Within TM, CaLa3Se4 in Cmmm is found to have an average DOS within approximately ±0.4 eV of the Fermi level of 0.512 states/eV per atom.